Crystal, Space group, Case, Method, Remark, Result
Al2AsSb, P-4m2, -0.5% uniaxial strain along [110], PBEsol+D3(BJ), -, calculated lowest direct bandgap 0.641 eV
Ba2TiTaO6, P4/mmm, on the lattice of Ba2ZrTaO6, PBEsol+DMFT, -, largest long-lived d-shell local moment in the paramagnetic state 0.636 μ_B; largest equal-time local magnetic moment of any d shell 1.329 μ_B; mass enhancement m*/m 2.237
Rb2SrCd2S4, C2/m, "+2% biaxial strain in the (001) plane, other dimensions held", PET-OMAD-S (machine-learned potential), -, energy relative to the unstrained structure 4.530 meV atom⁻¹; mean biaxial stress (tension positive) 1.247 GPa
RuCuAl₆, "Cmmm, No. 65", -, PET-OMAD-S (machine-learned potential), -, bulk modulus B0 99 GPa
ScNaTe₂, "R3m, No. 160", -, r²SCAN, -, enthalpy of formation -1.3 eV/atom
ordered In₀.₄Al₀.₆As, "I4̄m2, No. 119", -, r2SCAN+D3(BJ)+SOC, -, calculated lowest direct bandgap 1.310 eV
HgAt₂, "Cmc2₁, No. 36", -, DFT-LDA, -, cell volume per atom 37 Å3/atom
Nb₃CrC₄, "Pm3̄m, No. 221", (001) in-plane biaxial strain of -2%, AM05, -, magnetization M 0.2 μB per atom
CaPt₅Bi₆, "R32, No. 155", -, HSE, doubtful: the cell and its end members may not have kept one structure, alloy formation enthalpy from the P63/mmc parent compounds CaBi and PtBi -14.26 meV atom⁻¹
Mg₂ZrIn₅, "C222, No. 21", -, vdW-DF2, doubtful: the cell and its end members may not have kept one structure, alloy formation enthalpy from the I4/mmm parent compounds MgZr₃ and MgIn₃ -1.992 meV atom⁻¹
Li₂LaInO₄, "I4̄2m, No. 121", -, HSE, -, cell volume per atom 13 Å3/atom
WTi₃CN, "Amm2, No. 38", -, PET-MAD-S 1.6 (machine-learned potential), without LO-TO splitting, ω_max(Γ) 721 1/cm
Ag2PbSiTe4, I-42m, on the lattice of Ag2CdSiTe4, MACE-MPA-0 (machine-learned potential), -, lowest ω_opt(Γ) (< 0 if imaginary) -27.17 1/cm
In₃Ga₃Sb₅As, "P3m1, No. 156", -, GGA-PBEsol, doubtful, lattice thermal conductivity parallel to c (300 K) 7.173 W/m-K
CuGeP₂, "I4̄2d, No. 122", -, HSE, -, cell volume per atom 19 Å3/atom
AgCu2AsSe4, Pmn21, -, MACE-MPA-0 (machine-learned potential), -, bulk modulus B0 49 GPa